First-principles data

Task: estimate the PBEsol result for Ge_Ni in L12 MnNi₃ (substituted fraction x = 1/24) (remark: doubtful).
Answer: cell spin magnetic moment 35.74 μ_B